Computed values

(10-10) TaV2 surface (#194), 4.4 Å film / PBEsol / work function φ 4.26 eV
CaMgGe (#129) / evGW0@r²SCAN / calculated bandgap 0.64 eV
(110) Ag3Cu2 surface (#99), 6.1 Å film / LDA (remark: doubtful) / D(E) averaged from about 0.2 eV below to about 0.2 eV above E_F 0.266 states/eV per atom
Bi12SnO20 (#197), substitutional S on the O site (S_O) (3-fold site), 1 in 20 / MACE-MPA-0+D3(BJ) (machine-learned potential) / substitutional energy 1.87 eV